Within LDA, Al2FeF9 (space group P-3m1, No. 164) ((0001) plane strained biaxially by +2%) is found to have a maximum local spin moment of 4.314 μ_B.

ordered In0.4Ga0.4Al0.2As (space group R3m, No. 160) (uniaxially strained by -1% along [1-100]) was studied in GGA-PBE, where its unit cell dimension a equals 4.159 Å, its unit cell dimension c equals 51.50 Å, its density equals 4.944 g/cm³, its mean distance to the closest neighbouring atom equals 2.519 Å, its shortest As–X distance (X in the first shell) equals 2.471 Å and its longest As–neighbour distance in the first coordination sphere equals 2.671 Å.

An isolated sheet of NbCoS4 was studied in r²SCAN, where its CBM depth below vacuum equals 5.33 eV.

CdPbSeTe (space group Pmm2, No. 25) was studied in GLLB-SC, where its effective mass of electrons equals 0.30 m_e.